Formula; Case; Theory; Remark; Molecular adsorption energy (negative if bound) [eV]
amorphous SiO2 surface with a Si-CH3 density of 4.1 nm⁻²; (dimethylamino)trimethylsilane adsorbed, 1.45 nm² cell; HSE06-D3(BJ)//r²SCAN+rVV10; "not checked against measurements; one patch of a glass that a learned potential made; the slab may have a lower form"; -0.72